monoclinic Ba2LaNbO6 (C2/m), -2% isotropic strain within the (001) plane by GGA-PBEsol → total energy per atom referenced to zero strain 7.407 meV per atom, average of the two in-plane principal stresses (tension taken as positive) -3.625 GPa
orthorhombic Al4Sb3As (Amm2), +1.6% isotropic strain within the (001) plane by GGA-PBEsol → total energy per atom referenced to zero strain 3.614 meV per atom, average of the two in-plane principal stresses (tension taken as positive) 1.308 GPa